Computed values

formula & case & theory & remark & result \\
\hline
bare Cu(111) & reaction [C8H17O3P]H* + RuO4 → [C8H17O3P]ORuO2(OH)* at a full inhibitor layer of octylphosphonic acid (bound by OctPO3H2 → PC8H18O3* + ½ H2; 5.4 per nm²), 1.48 nm² cell & rev-vdW-DF2//r2SCAN+rVV10 & not checked against measurements & transition-state energy (relative to the separated reactants) 0.73 eV; activation barrier (from the adsorbed state) 1.05 eV; reaction energy (from the separated reactants to the adsorbed products) -0.91 eV \\
a-Al2O3 (7.2 OH/nm²) & reaction O-H* + MoCl5 → O-MoCl4* + HCl at a full inhibitor layer of FC6H4NH2 (bound by FC6H4NH2 + OH* → C6H5NF* + H2O; 3.6 per nm²), less one molecule per cell,, cell footprint 1.11 nm², gas pressure set to 10 Pa & transition-state theory on rev-vdW-DF2//r2SCAN+rVV10 & not checked against measurements; one patch of a glass that a learned potential made; other bonds change too; the slab has a lower form; with estimated vibrations & log10 of the net rate per site in s⁻¹, ignoring competing reactions (250 °C) 1.6; log10 of the net rate per site in s⁻¹, ignoring competing reactions (400 °C) 1.0; log10 of the net rate per site in s⁻¹, ignoring competing reactions (550 °C) 0.7 \\
clean (100) surface of TiN & reaction [C5H4N]* + Mo(cht)(CO)3 → [C5H4N]Mo(cht)(CO)2* + CO (Mo(cht)(CO)3 = tricarbonyl(cycloheptatriene)molybdenum) at a full inhibitor layer of pyridine (bound by pyridine → C5H4N* + ½ H2; 4.5 per nm²), in-plane cell area 1.78 nm² & rev-vdW-DF2//r2SCAN+rVV10 & not checked against measurements; from a constrained structure, not a true saddle & transition-state energy (relative to the separated reactants) 5.35 eV \\
hydroxylated m-HfO2(-111) (2.3 terminal OH/nm², 2.3 bridging OH/nm²) & reaction O-H* + HfCp(NMe2)3 → O-Hf(NMe2)3* + CpH (HfCp(NMe2)3 = (cyclopentadienyl)tris(dimethylamido)hafnium), cell footprint 1.31 nm², gas pressure set to 10 Pa & transition-state theory on r2SCAN+rVV10 & this method missed its lab check on sticking probabilities; a lower path may exist; with estimated vibrations & log10 of the prefactor of the reaction from the adsorbed state in s⁻¹ (250 °C) 13.9; log10 of the rate constant of the reaction from the adsorbed state in s⁻¹ (250 °C) 6.2 \\
clean W(110) surface & MoO2Br2 adsorbed on a full inhibitor layer of bis(dimethylamino)dimethylsilane (bound by SiMe2(NMe2)2 → SiC4H12N* + C2H6N*; 1.3 per nm²), in-plane cell area 1.48 nm² & transition-state theory on optB88-vdW//r2SCAN+rVV10 & not checked against measurements; with estimated vibrations & Arrhenius activation energy of molecular desorption (400 °C) 0.97 eV; log10 of the rate constant of molecular desorption in s⁻¹ (250 °C) 9.8; log10 of the rate constant of molecular desorption in s⁻¹ (400 °C) 11.9; log10 of the rate constant of molecular desorption in s⁻¹ (550 °C) 13.2 \\
amorphous SiO2 with Si-bound CH3 groups at an areal density of 4.1 nm⁻² & bis(cyclopentadienyl)ruthenium adsorbed, in-plane cell area 1.45 nm² & transition-state theory on rev-vdW-DF2//r2SCAN+rVV10 & not checked against measurements; one patch of a glass that a learned potential made; the slab may have a lower form & Arrhenius activation energy of molecular desorption (250 °C) 0.37 eV; log10 of the rate constant of molecular desorption in s⁻¹ (150 °C) 11.8; log10 of the rate constant of molecular desorption in s⁻¹ (250 °C) 12.6 \\
amorphous Si3N4 with 4.3 NH2 and 4.3 NH per nm², carrying the product of N-H* + MoCp2H2 → N-MoH2(C5H5)* + CpH & H2 adsorbed, cell footprint 1.16 nm², gas pressure set to 10 Pa & transition-state theory on ωB97M-V//r2SCAN+rVV10 & not checked against measurements; includes a rearrangement of the surface; one patch of a glass that a learned potential made; the slab has a lower form & log10 of the equilibrium fractional coverage by the intact molecule, ignoring reactions (250 °C) -10.2 \\
bare Ru(0001) & reaction Ru(tmm)(CO)3 → C7H5O3Ru* + H* (by C-H scission; Ru(tmm)(CO)3 = tricarbonyl(trimethylenemethane)ruthenium) at a full inhibitor layer of (tert-butyl)(dimethylamino)dimethylsilane (bound by SiMe2(tBu)(NMe2) → SiC8H20N* + ½ H2; 1.9 per nm²), 1.57 nm² cell & r2SCAN+rVV10 & not checked against measurements; an unconfirmed saddle; the inhibitors move aside, over an unknown barrier & transition-state energy (relative to the separated reactants) 0.76 eV; activation barrier (from the adsorbed state) 1.38 eV; shift of the transition-state energy by the inhibitor (inhibited less uninhibited surface, each at its best site) 4.39 eV \\
amorphous MoO3 with 4.1 OH/nm² (model of the native oxide on Mo) & reaction C6H11* + H2O → C6H12O + H* at a full inhibitor layer of 3-hexyne (bound by hexyne + H* → C6H11*; 2.7 per nm²), in-plane cell area 1.46 nm² & rev-vdW-DF2//r2SCAN+rVV10 & r2SCAN+rVV10 missed its lab check on layers' densities and losses; a higher saddle may lie on the way; an unconfirmed saddle; one patch of a glass that a learned potential made & activation barrier (from the adsorbed state) 1.84 eV; transition-state energy (relative to the separated reactants) 1.03 eV \\
(110) face of silicon in which every outermost atom carries one hydrogen atom & reaction RuCp2 → Ru(C5H5)* + C5H5* (opening one of the surface's Si-Si bonds; RuCp2 = bis(cyclopentadienyl)ruthenium), cell footprint 1.25 nm², gas pressure set to 10 Pa & transition-state theory on rev-vdW-DF2//r2SCAN+rVV10 & this method missed its lab check on sticking probabilities; from a constrained structure, not a true saddle; with estimated vibrations & log10 of the rate constant of the reaction from the adsorbed state in s⁻¹ (250 °C) -16.9 \\
clean c-TaN(100), distorted & inhibitor layer of 3-hexyne (bound by hexyne → C6H9* + ½ H2), in-plane cell area 1.54 nm² & r2SCAN+rVV10 & this method missed its lab check on layers' densities and losses; its electronic state is in doubt & saturation coverage (until sites run out or further molecules gain over 1.5 eV less than the first) 3.2 molecules per nm² \\
0.50 ML O/Mo(110) in the (2×1) phase (3-fold hollow sites) & HfCl4 adsorbed on a full inhibitor layer of butanethiol (bound by BuSH → C4H9S* + ½ H2; 5.0 per nm²), less one molecule per cell,, in-plane cell area 1.82 nm² & optB88-vdW//r2SCAN+rVV10 & not checked against measurements; the reference layer relaxed to a lower form & molecular adsorption energy (negative if bound) -0.58 eV \\